DFT results

ωB97M-V//r2SCAN+rVV10 run on acetone adsorbed on dried amorphous SiO2, with strained, exposed Si and 1.4 free OH per nm², non-dissociative adsorption, θ = 0.69 nm⁻² (remark: the same calculation in r2SCAN+rVV10 missed its lab check; one small patch, and a learned potential made the glass; the surface is metastable, as it has a lower form; at best metastable, as a reacted form is lower in r2SCAN+rVV10) finished: E_slab+ads − E_slab − E_ads,free = -1.38 eV